TiNiSb [F-43m, no. 216] by r2SCAN → unscreened plasma energy of free electrons 2.35 eV, sunlight absorbed by an opaque piece 57 %, daylight through a 10 nm film 24 %, mean interband ε2 from 800 to 2500 nm 9.7
C6H6CeNO8S [P-1, no. 2] by r²SCAN+rVV10 → magnetisation 0.049 T
double perovskite Cs2CuSbCl6 by r²SCAN+rVV10 → electron density of states mass 0.96 m_e, effective density of conduction states at 300 K 2.3e+19 per cm³, distance to the next conduction band 1.89 eV, hole mass 0.46 m_e, hole density of states mass 1.2 m_e, effective density of valence states at 300 K 3.4e+19 per cm³
CsNa(ClO3)2 [C2/c] by r2SCAN → theoretical band gap 5.81 eV
Na4Y3NpS8 [R-3m] by r²SCAN shifted to the HSE06 gap → theoretical onset above band gap 0.03 eV, onset of direct absorption at 10 per μm 2.75 eV, direct absorption at 589 nm 3.2 per μm, efficiency of an ideal solar cell 0.5 μm thick by direct absorption 24.0 %
La2Mg6Ag3 [P-62m] by r2SCAN → plasma frequency 3.56 eV, rms Fermi velocity 3.88 ×10⁵ m/s, resistivity times mean free path 16.7 ×10⁻¹⁶ Ω m², lowest plasma frequency 2.96 eV, highest plasma frequency 4.52 eV, resistivity times mean free path along best axis 10.7 ×10⁻¹⁶ Ω m²
Au2ZrGa [I4/mmm, no. 139] by r2SCAN → nearest neighbours (Au–Ga) 2.91 Å, nearest neighbours (Au–Zr) 2.91 Å
W2Ir9Pt [P4/mmm, no. 123], 193Ir Mössbauer spectrum by r2SCAN → mean isomer shift against Ir metal 0.23 mm/s